Calculated properties

Ba5SnS6 (C2/m), +1.5% biaxial strain in the (100) plane by r2SCAN → strain energy Es 2.868 meV atom⁻¹, ⟨σ∥⟩ (tension positive) 1.021 GPa
SrSnSe2 (P4/mmm, tetragonal) by vdW-DF → E_form -1.45 eV atom⁻¹
NiAl4 (I4/m, tetragonal), -2.4% isotropic strain within the (001) plane by EAM (force field) → V/N 14.0 Å³ per atom
CoRu (R-3m), at 9 GPa by SCAN → average DOS within approximately ±0.2 eV of the Fermi level 1.216 states/eV per atom, avg. Fermi velocity vF 4.343 10⁵ m/s
Cr3Pd7 (C2/m, monoclinic), ISPIN = 1 by r2SCAN → V/N 13.9 Å³ per atom
AlB4N5 (I-4) by TPSS → electron effective mass 0.40 m_e
Ta2Nb2CN3 (Cm, monoclinic) by MN12-L → average DOS within approximately ±0.2 eV of the Fermi level 0.305 states/eV per atom
In5AlP4As2 (P3m1, trigonal) by HSE06 → calculated band gap Eg 1.04 eV
NaHCl2 (Pnnm), +4.5% uniaxial strain along [010] by HSE06 → electron effective mass 0.43 m_e
Mg3WN4 (C2/m, monoclinic) by mTASK → electron effective mass 1.32 m_e
Sn4GeS4Se6 (P3m1, trigonal), +2.4% strain applied along the [0001] axis by MACE-MPA-0+D3(BJ) (machine-learned potential) → strain energy Es 1.332 meV atom⁻¹, tension-positive uniaxial stress 0.743 GPa
Cd2Ta3O8 (C2/m) by r2SCAN → V/N 13.3 Å³ per atom
Fe7Co (R-3m, rhombohedral) by PBEsol+DMFT → largest lasting magnetic moment of any d shell in the paramagnetic regime 1.896 μ_B, max. instantaneous d moment 2.393 μ_B
Rb2Na2Pb4SbAs3 (Cm, monoclinic), +2% isotropic strain within the (001) plane by HSE06 → V/N 34.4 Å³ per atom
LaGaOSe2 (P4/nmm, tetragonal) by r2SCAN → E_form -2.00 eV atom⁻¹
C12H8Br2AuN4 (P-1) by r²SCAN+D3(BJ) → V/N 12.5 Å³ per atom
Te2I (C2/m, monoclinic), under +2.25% shear between [001] and [010] by r²SCAN+D3(BJ) → strain energy Es 0.787 meV atom⁻¹, stress in shear 0.288 GPa
Co2PtNi2Al5 (Amm2, orthorhombic) by vdW-DF-cx (remark: doubtful: it includes the strain energy of another functional's geometry) → E_form -0.67 eV atom⁻¹
LaIn2 (P6/mmm), on the lattice of GdIn2 by HSE06 → average DOS within approximately ±0.2 eV of the Fermi level 0.476 states/eV per atom, avg. Fermi velocity vF 5.723 10⁵ m/s
LiTaS3 (Pnma, orthorhombic) by r²SCANh → calculated min. direct gap 0.987 eV
CsMgIrCl6 (P312, trigonal) by HSEsol → calculated band gap Eg 3.85 eV
gamma-Nb4N3 (I4/mmm), -0.75% uniaxial strain along [110] by optPBE-vdW → average DOS within approximately ±0.2 eV of the Fermi level 0.401 states/eV per atom
CdSiH6 (R-3, rhombohedral) by MS2 → E_form 0.17 eV atom⁻¹
Sc3Pt (Cmcm, orthorhombic) by rMS-RPBEl → average DOS within approximately ±0.2 eV of the Fermi level 1.343 states/eV per atom